| Compound | System | Method | Remark | Log10 of the rate constant of crossing the barrier in s⁻¹ (from the adsorbed state, 100 °C) | Log10 of the rate constant of crossing the barrier in s⁻¹ (from the adsorbed state, 200 °C) | Log10 of the rate constant of crossing the barrier in s⁻¹ (from the adsorbed state, 300 °C) | Log10 of the rate constant of crossing the barrier in s⁻¹ (from the adsorbed state, 400 °C) |
|---|---|---|---|---|---|---|---|
| OH-terminated α-cristobalite SiO2(101), 4.9 single SiOH/nm² | reaction O-VOCl2* + H2O + H2O → O-VOCl(OH)* + HCl + H2O (co-reactant's ligand exchange; following O-H* + VOCl3 → O-VOCl2* + HCl; the grafted V is bonded to one O of the surface), slab model with a 1.63 nm² lateral cell | transition-state theory on r2SCAN+rVV10 | this method missed its lab check on barriers; the products lie above the transition state | 6.6 | 8.0 | 8.9 | 9.5 |